DFT results

[r2SCAN] a regular Si-O bond near the interface of amorphous SiO2 on β-Ga2O3(-201), 1.7 Å into the amorphous SiO2 from interface 1, total charge 0, reaction: Si-O + HF → Si-F + H-O (remark: one path at one site in one model; the bonds that change differ from those named; an end point may not be fully relaxed; the reactants have a lower arrangement; not checked against measurements): ΔEIS vs. neutral site + HF(g) = -0.10 eV
[r²SCAN+rVV10] an O vacancy near the interface of SiO2 on relaxed Si0.25Ge0.75(001), 0.1 Å into the Si0.25Ge0.75 from interface 1, total charge 0, reaction: Si-Si + HF → Si-F + H-Si (remark: one path at one site in one model; an end point may not be fully relaxed; the path dips below its start; not checked against measurements): ΔEIS vs. neutral site + HF(g) = -0.34 eV
[HISS] V_O near the SiO2/GaN interface on the polar faces of GaN, 3.0 Å into the amorphous SiO2 from interface 1, the Ga face, (0001), of GaN against SiO2, total charge 0, reaction: among the atoms of Si-Si + HF, a step that breaks Ga-F, Si-Si and O-H and forms Ga-H, Si-F and Si-F (remark: one path at one site in one model; not checked against measurements): ΔEIS vs. neutral site + HF(g) = -1.20 eV, energy of the reaction-path end point relative to the neutral site and HF at infinite separation = -2.45 eV